Crystal; Space group; Case; Method; Remark; Result
5-coordinate surface site on α-AlF3(01-12); -; ligand transfer F* + SiCl3(CH3) → Cl* + SiFCl2(CH3), which hands Cl to a top Al atom (originally bonded to 5 F), surface unit cell of 1.92 nm²; transition-state theory on ωB97M-V//r2SCAN+rVV10; "r2SCAN+rVV10 missed its lab check on barriers; the products lie above the transition state"; "log10 of the gas-surface reaction rate per open site in s⁻¹ at 1 Torr and 350 °C, gas phase as the initial state 3.9; common logarithm of the elementary-step rate constant in s⁻¹ at 150 °C, referenced to the adsorbed state 8.6; common logarithm of the elementary-step rate constant in s⁻¹ at 250 °C, referenced to the adsorbed state 9.2; common logarithm of the elementary-step rate constant in s⁻¹ at 350 °C, referenced to the adsorbed state 9.7"
hydroxylated anatase TiO2(001), with 4.7 terminal OH per nm²; -; etch step *Ti + *OH + HI(g) → *Ti-I + H2O(g) (HI turning OH into H2O), 1.28 nm² cell; HSE06-D3(BJ)//r2SCAN+rVV10; "not checked against measurements; a barrierless path may exist; a higher saddle may lie on the way; the saddle covers only a later part of the step; the saddle may be that of another motion"; "activation energy from the initial state 0.25 eV; energy of the transition state relative to the isolated reactants -0.34 eV"
(101) face of α-cristobalite (SiO2) bearing 4.9 single silanols (≡Si–OH) per square nanometre; -; reaction O-H* + POCl3 → O-POCl2* + HCl (first ligand exchange), 1.63 nm² surface cell; transition-state theory on HSE06-D3(BJ)//r2SCAN+rVV10 with a CCSD(T) cluster correction; r2SCAN+rVV10 missed its lab check on barriers; "decadic logarithm of the unimolecular rate constant (s⁻¹) for reaction of the adsorbed complex at 300 °C -3.3; decadic logarithm of the unimolecular rate constant (s⁻¹) for reaction of the adsorbed complex at 400 °C -1.1"
amorphous Si2N2O with 1.7 × 10¹⁴ NH2/cm², 3.4 × 10¹⁴ OH/cm² and 3.4 × 10¹⁴ NH/cm²; -; etch step (*N)(*O)2Si(NH2) + HF(g) → (*N)(*O)2SiF + NH3(g) (HF replacing NH2), cleavage of the 1.71 Å bond of the Si initially coordinated by O at 1.63 and 1.64 Å and N at 1.71 and 1.72 Å, cell area 1.18 nm²; HSE06-D3(BJ)//r2SCAN+rVV10; "its edge-sharing tetrahedra may be unusually reactive; one patch of a glass that a learned potential made; one site of one small amorphous model; the surface is metastable, as it has a lower form"; "calculated thin-slab band gap including surface states after the reaction step and removal of any gaseous product 5.27 eV; E_HOMO − E_vac of the slab (after the step, any gaseous product desorbed) -6.60 eV; E_LUMO of the reacted slab (E_vac = 0, any gas product removed) -1.33 eV"
β-Si3N4; -; hafnium–hafnium complex (Hf_Si–Hf_Si), charge -1, spin 1/2, about C1 symmetry, nucleus: Si with 4 N at 1.68 to 1.74 Å, 3.24 Å from the atom with the most spin; HSE; -; "site spin magnetisation (Voronoi-cell integration) 0.001 electrons; s-orbital spin population in the atom's PAW sphere 0.001 electrons; local p-channel spin population (PAW-sphere projection) 0.001 electrons"
gas-phase dissociation Sc(NH2)(OiPr)2 → Sc(OiPr)2 + NH2; -; -; r2SCAN-D4//ωB97X-D3(BJ); not checked against measurements; dissociation energy at 0 K 4.04 eV
cubic Co; Fm-3m; (5 -1 1)-oriented surface, vicinal to (100), no surface reconstruction; GGA-PBEsol; not checked against measurements; work function 4.57 eV
cubic Al3 In1 P4; P-43m; bismuth at the phosphorus position (Bi_P), alloy with an ordered atomic arrangement; DD-RSH-CAM; spin-orbit coupling matters here, and is left out; "(+/0) donor level above the valence band 0.34 eV; donor ionization energy (+/0) 2.21 eV"
diamond-cubic Ge; -; fluorine–vacancy complex (F_i–V_Ge), most favourable atomic arrangement for each defect charge; r²SCAN; -; "lowest principal value of the force dipole tensor at defect charge q = 0 (positive when it dilates the crystal) -11.2 eV; second-largest principal component of the elastic dipole tensor for charge state 0 (positive if the defect expands the lattice) -0.2 eV; P1 in the 0 charge state (elastic dipole principal values ordered P1 ≥ P2 ≥ P3, positive for dilatation of the crystal) 7.3 eV"
bare Si0.5Ge0.5(100)-p(2×2) with asymmetric dimers; -; one impact of a neutral 50 eV Ar atom, incident at 55° from the normal, on a line that passes 1.65 Å from Ge at the top and 1.99 Å from Ge 1.5 Å below the top, slab at 0 K, at the moment of the greatest force on the projectile; RPBE on r2SCAN geometries; "not checked against measurements; one trajectory, not a mean"; potential energy referenced to the undisturbed surface and a distant projectile 11.41 eV
Si dangling bond (backed by three O) with added OH near the interface of SiO2 on Si0.75Ge0.25(001) strained to Si; -; 3.6 Å deep in a-SiO2, measured from interface 2; HISS; "one site in one model; the site was built around H, so may be tight; a lower structure may be missing; not checked against measurements"; "ΔE_rxn for passivation against O2 and H2 molecules at a mid-gap EF of Si0.75Ge0.25 (negative exothermic) -5.75 eV; reaction energy of passivation by H2O with 1/2 H2 released (negative if exothermic), EF at mid-gap of Si0.75Ge0.25 -2.99 eV"
the reaction SiH3N(CH3)2* → SiH2N(CH3)2* + H* on Si-terminated Mo3Si(110) precovered with 7.4 Br per nm²; -; 1.35 nm² cell; rev-vdW-DF2; "this method missed its lab check on clean surfaces' barriers; getting through the layer probably has a higher barrier; it binds differently on the clean surface"; transition-state energy relative to that on the clean surface, both referenced to the gas phase 2.57 eV
tetragonal (P42/nmc) ZrO2 with Y on 3.12% of the cation sites, Gd on 3.12% of the cation sites and compensating vacancies on 1.56% of the O sites; -; stress-free, one quasi-random Zr30YGdO63 cell; r²SCAN; the same calculation in r2SCAN+rVV10 missed its lab check; total energy relative to the ferroelectric orthorhombic phase (Pca21) 4.4 meV per formula unit
OH⁻ attack on a Ge(SiH3)(OH)2-SiH3 cluster representing SiGe with Ge–Si bond rupture in aqueous medium; -; 6 additional explicit water molecules, 1 M etchant, associative mechanism; ωB97M-V/SMD//B3LYP-D4; this method missed its lab check; electronic energy of the product complex relative to the isolated reactants -82.9 kJ/mol
rutile SnO2; -; cobalt at the tin position (Co_Sn), spin magnetic moments of 2 and 1 μB in charge states +1 and 0, respectively; DD-r2SCAN; "the spin is unsure; such barriers missed their lab check, and real ones can be far lower"; "hole capture barrier Eb (classical, CCD, initial charge state q = 0) 0.00 eV; Marcus activation energy for hole capture by the defect in charge state 0 0.00 eV"
4H-SiC; -; beryllium–aluminum complex (Be_Si–Al_Si), 4H polytype, charge 0, spin 1/2, on the hexagonal site of Si and the quasi-cubic site of Si, about Cs symmetry, nucleus: Si with 4 C at 1.87 to 1.91 Å, 1.87 Å from the atom with the most spin, mean of 2 alike; HSE; "the ground state is unsure; may be spin-contaminated; the isotropic part lacks core polarization"; "²⁹Si principal hyperfine coupling constant (smallest in magnitude) 20.0 MHz; intermediate-magnitude principal value of the ²⁹Si hyperfine tensor 22.8 MHz; ²⁹Si HF tensor principal value Aii (largest in magnitude) 24.3 MHz"
orthorhombic O2 Zr1; Pca21; polar orthorhombic cell, lattice parameters b < c < a, [100] uniaxial tension, remaining stresses fully relaxed; r²SCAN; "this method missed its lab check; the functionals may not fail in the same way"; "ideal strength in tension (first peak of the true stress vs. strain curve) 9.79 GPa; ideal strength normalized by Young's modulus 0.033"
bixbyite In2O3; -; nitrogen–germanium complex (N_O–Ge_In), charge +3, C1 symmetry, local vibrational mode: the 2nd highest of 2, mainly a stretch of Ge-N; PBEsol at r2SCAN's lattice; its lab check passed, but had no case like this; harmonic vibrational frequency 665 cm^-1
In-Zn-O in the amorphous phase (In:Zn at. ratio 5:1); -; "In atom (bonded to 5 O; to 6 O without the defect; 2.29 Å from the defect) at an O vacancy (charge +2; the missing O was bonded to 3 In; nearest metals In at 2.3 Å, In at 2.4 Å, In at 2.4 Å, In at 3.2 Å and In at 3.5 Å)"; HSE06 on r2SCAN geometries; "such values missed their lab check, which had only other elements; a learned potential made the glass"; ¹¹⁵In NMR quadrupolar coupling parameter C_Q 325 MHz
O monovacancy near the interface of Al2O3-capped, In-terminated InP(001); -; 4.6 Å into the amorphous Al2O3 from interface 1, the upper cation-terminated (001) face of InP against Al2O3, at a site bonded to 3 Al; TASK; "one site in one model; one charge is only metastable; a charge may be bound only by the small cell; a lower structure may be missing; the same calculation in HSE06 missed its lab check"; "+2/+1 trap level above the InP valence band edge 2.94 eV; +2/0 trap level above the InP valence band edge 2.76 eV"
Ta(CH3)2(NH)Cl2_ad + H_ad → Ta(CH3)(NH)Cl2_ad + CH4_ad on TaN(10-11) (ε phase, N-terminated); -; -; RPBE//rev-vdW-DF2; "a lower path, on which other bonds change too, may exist; the barrier may be far too high, as the path may not begin at the reactant's lowest pose"; E_act vs. separately adsorbed reactants 2.00 eV
reaction Ru(CH2CHCHCH2)(PhEt)* → Ru(cyclo[C(CHCH3)CHCHCHCHCH])(CH2CHCHCH2)* + H* on Ru(0001); -; PhEt: ethylbenzene; harmonic transition-state theory on r2SCAN+rVV10//rev-vdW-DF2; "the same calculation in rev-vdW-DF2 missed its lab check on barriers; the barrier may be far too high, as the path may not begin at the reactant's lowest pose"; base-10 logarithm of the reactive sticking coefficient at 300 °C 0.0
In-Ga-O in the amorphous phase (In:Ga at. ratio 2:1); -; "In atom (bonded to 6 O; 3.85 Å from the defect) at an O vacancy (charge +2; the missing O was bonded to 4 In; nearest metals In at 2.3 Å, In at 2.4 Å, In at 2.5 Å, In at 2.8 Å and In at 3.0 Å)"; LAK on r2SCAN geometries; "such values missed their lab check, which had only other elements; a learned potential made the glass; the sign means little, as η is near 1"; ¹¹⁵In NMR quadrupolar coupling parameter C_Q -258 MHz
amorphous ZrO2 on amorphous Al2O3; -; "Zr atom (bonded to 5 O at 2.05 to 2.14 Å; 2.5 Å from the defect's centre; 0.9 Å into the amorphous ZrO2 from the interface) at an O vacancy (charge -1; spin moment 1 μB; 1.9 Å into the amorphous ZrO2 from the interface) in a stack"; PBEsol ΔSCF on HSE06 geometries; "atoms' shifts narrowly missed their lab check; one small model of the interface; the mean of any spin-split line; includes a move of the unpaired electrons, which photoemission may not show"; Zr 3d core-level shift (CLS) referenced to the same atom in the defect-free cell -1.72 eV
8-formula-unit CaTiO3 perovskite supercell with 4 Na substituted for Ca and 4 Ta for Ti; -; single-domain crystal at 0 K modeled by one zero-stress SQS, strain held fixed, space group P1, pseudocubic lattice constants a ≤ b ≤ c; GGA-PBEsol; "the same calculation in r2SCAN+rVV10 missed its lab check; the perovskite cell's tilts and polarity may come from its cation order; the cell is polar, so this may be a frozen ferroelectric's response; r2SCAN+rVV10 overestimates undoped CaTiO3's permittivity"; "mean static relative permittivity 125; static dielectric tensor component εaa 160; total (electronic + ionic) dielectric constant along b 126; c-axis static dielectric constant 88.5"
In-Ga-O in the amorphous phase (In:Ga at. ratio 3:1); -; "In atom (neighbours O at 2.08, 2.12, 2.15, 2.20 and 2.43 Å; nearest metal Ga at 3.12 Å; 2.33 Å from the defect) at an O vacancy with one H 2.6 Å away (charge 0; as H on metal; the missing O was bonded to 2 In and 1 Ga; the metals nearest to the vacant site are Ga at 1.9 Å, In at 2.3 Å, In at 2.3 Å, Ga at 3.0 Å and In at 3.4 Å)"; LAK on r2SCAN geometries; "not checked against measurements; a learned potential made the glass; the isotropic part lacks core polarization; this form is never the stable one in HSE06"; "isotropic hyperfine constant A_iso of ¹¹⁵In 138 MHz; smallest-magnitude principal value of the ¹¹⁵In hyperfine tensor 129 MHz; intermediate-magnitude principal value of the ¹¹⁵In hyperfine tensor 130 MHz; ¹¹⁵In hyperfine interaction along the principal axis of strongest coupling 157 MHz"
Ga-Zn-O in the amorphous phase (Ga:Zn at. ratio 1:1); -; "O atom (bonded to 2 Ga and 1 Zn; 3.64 Å from the defect) at an O vacancy (charge 0; the missing O was bonded to 2 Ga and 1 Zn; nearest metals Ga at 1.5 Å, Ga at 1.7 Å, Ga at 3.5 Å, Ga at 3.6 Å and Zn at 3.6 Å)"; r²SCAN; "such values missed their lab check; a learned potential made the glass; includes a lasting rearrangement of the glass"; "oxygen-17 quadrupolar coupling C_Q 5.42 MHz; EFG asymmetry parameter η 0.45"
diffusion of the W self-interstitial along the (103)[010] symmetric tilt grain boundary in C11b WSi2; -; -; r²SCAN; not checked against measurements; migration barrier along [010] 2.39 eV
a-InGaZnO (In:Ga:Zn = 2:1:3); -; O atom (neighbours Ga at 1.86 Å (which has 4 O), Zn at 1.89 Å (4 O), In at 2.15 Å (6 O)), quenched structure 6, no defects, broadening of 1 eV, energy axis shifted so the ZnO peak matches experiment; r2SCAN with a full core hole; "such values missed their lab check; a learned potential made the glass"; "O K-edge onset energy (σ = 0.25 Mb) 532.34 eV; center of mass of the O K-edge XAS spectrum between 528 and 548 eV 538.14 eV; photon energy at the only peak of the oxygen K-edge X-ray absorption spectrum 534.7 eV"
corundum (Al2O3); -; platinum in an interstitial position (Pt_i), spin-polarized, total moment 1 μB at charge state -1 and 0 μB at charge state -2, not the lowest-energy structure but a metastable one at charge state -2; r²SCAN; one charge is never the lowest (negative U); "configuration-coordinate difference ΔQ between the q = -1 and q = -2 equilibrium geometries 3.79 amu^½ Å; maximum ionic displacement between the -1 and -2 charge states 0.47 Å"
V-doped 2H-MoSe2 (P63/mmc) with 4.17% of Mo sites substituted (6.7×10²⁰ cm⁻³); -; non-SOC calculation, bulk layered phase, ordered array of charge-neutral dopants, undoped lattice constants from r2SCAN+rVV10; LAK on r2SCAN+rVV10 geometries; "not checked against measurements; the sampled k-points may miss some valleys"; "Fermi level position below the valence band maximum 0.245 eV; CBM position above EF 1.262 eV"
ordinary-density a-SiO2 from a bond-switching model, with one extra Ir atom; -; in charge state 0, mean value across supercells; r²SCAN; the glass is a bond-switching model; "q_Bader(Ir) at the migration saddle -0.07 e; net spin moment at the transition state of migration 1 Bohr magnetons; nearest-neighbour distance of Ir at the migration saddle point 2.10 Å; saddle-point strain energy of the amorphous network during migration 2.13 eV"